DFT results

CdZnTe2 (No. 156) / PET-OMat-S (machine-learned potential) / G_VRH: 16.55 GPa / E_Hill: 43.25 GPa / C11: 58.84 GPa / C12: 28.91 GPa / C13: 21.22 GPa / C33: 75.87 GPa